First-principles data

Q: What does r²SCAN+rVV10 give for cubic CaHg₃Se₄ in P-43m, no. 215?
A: The compression modulus is 47 GPa.